{"formula": "F on O's site in amorphous Ga-Zn oxide (Ga:Zn = 2:1)", "case": "mean over sites", "xc": "HISS", "remark": "a learned potential made the glass; not checked against measurements", "energy change on filling the oxygen vacancy from ½F₂ (charge 0 before and +1 after, Fermi level at the conduction band edge, negative if favourable) [eV]": -3.94, "energy change on filling the oxygen vacancy from ½F₂ (charge +2 before and +1 after, Fermi level at the conduction band edge, negative if favourable) [eV]": -5.55}